Computed values

When a neutral vacant Se site (Va$_{\mathrm{Se}}$) in a sheet of NbSe$_2$ (36-atom host supercell) is calculated with DFT (PBE), the electronic DOS in a window of about ±0.4 eV centered on the Fermi energy is 0.387 states/eV per atom.
In experiments on undoped CuSbS2 (Pnma), the band gap is 1.5 eV (approximate). We ran HSE06 hybrid DFT on Se substituting for S (3-fold site) in CuSbS2 (Pnma) (1 in 16) and found that its theoretical maximum gap around the Fermi energy is 1.389 eV and its theoretical electronic gap between occupied and empty levels is 1.389 eV.
We ran DFT (PBE) on the alpha-quartz SiO$_2$ (0001) surface (slab thickness = 7.4 Å) and found that its ⟨d$_{NN}$⟩ is 1.601 Å, its film thickness (nucleus to nucleus) is 6.688 Å and its shortest interatomic distance is 1.532 Å.
When a two-dimensional structure of GeIn$_2$Te$_4$ (R$\bar{3}$m, no. 166) (2 monolayers) is calculated with rev-vdW-DF2, the electronic DOS in a window of about ±0.2 eV centered on the Fermi energy is 0.278 states/eV per atom.
When the ZnMgO$_2$ (11$\bar{2}$0) surface (P$\bar{6}$m2, no. 187) (slab thickness = 7.0 Å) is calculated with HSE06@PBE, the valence band maximum below the vacuum level is 6.18 eV.
We ran DFT (PBE) on Sb substituting for Mo in MoWS4 (P-6m2) (1 in 4) (remark: doubtful: it includes the strain energy of another functional's geometry) and found that its ΔE$_{sub}$ is 5.85 eV.
When a sheet of WTeS (C2/m) (2 layers) is calculated with vdW-DF2, the energy of cleavage is 0.29 J/m².
When the Sr$_4$As$_2$O (100) surface (I4/mmm, no. 139) (slab thickness = 12.2 Å) is calculated with DFT (PBE), the surface energy is 0.73 J/m².
When Mo-site Pb (Pb$_{\mathrm{Mo}}$) in GaMoAs (I4mm, no. 107) (20% Pb-doped) is calculated with DFT (PBEsol), the length of lattice vector a is 3.408 Å, the lattice parameter c is 8.493 Å, the average nearest-neighbor distance at the 14-coordinate dopant site is 3.097 Å and the volume change per atom is 9.799 %.
Measurements on bulk RuP2 (Pnnm) find an optical gap of 0.8 eV (298 K). When the marcasite-type RuP$_2$ (100) surface (slab thickness = 5.1 Å) is calculated with PBE+D2, the theoretical electronic band gap is 0.00 eV.
When MgGeAsP (I2$_1$2$_1$2$_1$, no. 24) is calculated with SevenNet-0 (machine-learned potential), the mean atomic volume is 24.0 Å^3/atom.
When Cl substituting for Se in In2SeS2 (Cc) (25% Cl) is calculated with DFT-LDA (remark: doubtful: the moment doesn't fit the electron count, so bands are partly filled on this k-mesh), the total spin magnetic moment of the cell is 0.778 μB and the max. atomic spin moment m$_s$ is 0.215 μB.